Simulation summary

At the r2SCAN meta-GGA level, Rb₂PbF₄ (Pbam, No. 55) shows a ΔHf of -2.7 eV per atom.
According to r²SCAN+rVV10, C₁₇H₁₅ClCuN₂O₂ (P1̄, No. 2) has a mean atoms-in-molecules (AIM) basin volume for N of 12.7 Å³, a mean atoms-in-molecules (AIM) basin volume for H of 6.5 Å³, a mean atoms-in-molecules (AIM) basin volume for Cu of 10.7 Å³, a mean atoms-in-molecules (AIM) basin volume for C of 9.9 Å³, a mean atoms-in-molecules (AIM) basin volume for O of 15.1 Å³ and a mean atoms-in-molecules (AIM) basin volume for Cl of 33.9 Å³.